Calculated properties

We ran HSE12s on L12 Pt3Sn [Pm-3m] and found that its electronic DOS in a window of about ±0.2 eV centered on the Fermi energy is 0.226 states/eV per atom and its mean Fermi speed is 3.983 10⁵ m/s. When PtRh₂Sc₃ [P4/mmm] (-2% biaxial strain in the (001) plane) is calculated with HISS (remark: doubtful: the k-mesh, or the interpolation on it, may be too coarse), the electronic DOS in a window of about ±0.2 eV centered on the Fermi energy is 0.328 states/eV per atom, the E_strained − E_unstrained is 14.20 meV per atom and the ⟨σ∥⟩ (tension positive) is -6.774 GPa. We ran r²SCAN on Pd4Co5Ni [P-6m2] and found that its electronic DOS in a window of about ±0.2 eV centered on the Fermi energy is 0.893 states/eV per atom, its spin polarisation near the Fermi level is -68.07 % and its largest local magnetic moment (spin contribution) is 2.082 μB. When Zn₄CoHf₅ [P4/mmm] is calculated with r²SCAN, the electronic DOS in a window of about ±0.2 eV centered on the Fermi energy is 0.466 states/eV per atom, the GH is 35.08 GPa, the Hill-averaged Young's modulus is 96.74 GPa, the elastic stiffness c11 is 180.0 GPa, the elastic stiffness c12 is 111.3 GPa and the elastic stiffness c13 is 114.2 GPa. When PtLi₂Sr [Cmcm] is calculated with HSE, the electronic DOS in a window of about ±0.2 eV centered on the Fermi energy is 0.267 states/eV per atom. We ran HSEsol on Ga₂Rh [P4/mmm] and found that its electronic DOS in a window of about ±0.2 eV centered on the Fermi energy is 0.335 states/eV per atom and its mean Fermi speed is 9.378 10⁵ m/s. When Mg3Y2Co2 [Cmmm] (+3.6% shear strain between [100] and [010]) is calculated with LDA, the electronic DOS in a window of about ±0.2 eV centered on the Fermi energy is 0.808 states/eV per atom. When InAg₂Sc₃ [P4/mmm] (on the lattice of Sc3Zn2In) is calculated with r²SCAN, the electronic DOS in a window of about ±0.2 eV centered on the Fermi energy is 0.725 states/eV per atom. We ran r²SCAN on Ti2Pt3Rh3 [R-3m] and found that its electronic DOS in a window of about ±0.2 eV centered on the Fermi energy is 0.566 states/eV per atom. We ran GGA-PBEsol on BC₂V₆ [R3̄] and found that its electronic DOS in a window of about ±0.2 eV centered on the Fermi energy is 0.833 states/eV per atom. When AlCuAgMn [F4̄3m] (+2% biaxial strain in the (001) plane, other dimensions held) is calculated with mBEEF, the electronic DOS in a window of about ±0.2 eV centered on the Fermi energy is 0.356 states/eV per atom, the mean Fermi speed is 8.006 10⁵ m/s, the spin polarisation near the Fermi level is -26.88 % and the largest local magnetic moment (spin contribution) is 4.031 μB. When Zr₆Hf₂ON [Fm3̄m] (-0.5% uniaxial strain along [110]) is calculated with r²SCAN, the electronic DOS in a window of about ±0.2 eV centered on the Fermi energy is 0.768 states/eV per atom, the E_strained − E_unstrained is 0.299 meV per atom and the σ_uniaxial (tensile > 0) is -1.004 GPa. When Ir₂ZnGe [Fm3̄m] is calculated with LDA, the electronic DOS in a window of about ±0.2 eV centered on the Fermi energy is 0.398 states/eV per atom, the GH is 61.52 GPa, the Hill-averaged Young's modulus is 171.5 GPa, the elastic stiffness c11 is 315.5 GPa, the elastic stiffness c12 is 246.8 GPa and the elastic stiffness c44 is 90.87 GPa. When YZr2Au3 [P4/mmm] is calculated with GGA-PBEsol, the electronic DOS in a window of about ±0.2 eV centered on the Fermi energy is 1.037 states/eV per atom. When Cu₄Pd₅ [I4/mmm] (+2% biaxial strain in the (100) plane, other dimensions held) is calculated with r²SCAN, the electronic DOS in a window of about ±0.2 eV centered on the Fermi energy is 0.709 states/eV per atom, the E_strained − E_unstrained is 12.16 meV per atom and the ⟨σ∥⟩ (tension positive) is 6.820 GPa. We ran r²SCAN+rVV10 on MoNbN₂ [R3̄m] and found that its electronic DOS in a window of about ±0.2 eV centered on the Fermi energy is 0.673 states/eV per atom and its mean Fermi speed is 5.237 10⁵ m/s.